First-principles data

Crystal  Space group  System  expt.  Theory  WF [eV]
rhombohedral LiSb₂Te₄  R3̄m  (0001) surface plane  -  r2SCAN+rVV10  5.11
orthorhombic YRhGe₂  Cmcm  (001) surface plane  -  DFT-r2SCAN  4.18
tetragonal In₈Se  I4/mmm  (301) surface plane  -  r2SCAN+rVV10  4.24
tetragonal Zr₄AgIn₃  I4/mmm  (100) surface plane  -  DFT-r2SCAN  3.89
Sc5Si2Sb2  Cmce  (100) surface  -  DFT-r2SCAN  4.44
tetragonal PrMo₂Si₂C  P4/mmm  (112) surface plane  -  DFT-r2SCAN  3.96
C49 HfSi2  Cmcm  (001) surface  HfSi2 (Cmcm): work function = 4.51 eV (298 K)  DFT-PBEsol  4.33
orthorhombic CaAg₂Ga  Pnma  (110) surface plane  -  DFT-r2SCAN  3.63
tetragonal CaAg₂Ge₂  I4/mmm  (101) surface plane  -  DFT-PBEsol  3.10
orthorhombic BaMg₁₀Ag₂  Fmmm  (113) surface plane  -  DFT-r2SCAN  3.43
orthorhombic La₃ZnO  Cmcm  (130) surface plane  -  DFT-r2SCAN  2.66
YHf3N4  P63/mmc  (10-10) surface  -  DFT-r2SCAN  2.96